Computed values

gaseous ScCl3(CO)⁻, doublet, anion of: carbonyltrichloroscandium by ωB97X-D3(BJ) => highest Hirshfeld spin population on one Cl atom 0.03, Hirshfeld spin population on the carbonyl ligand 0.57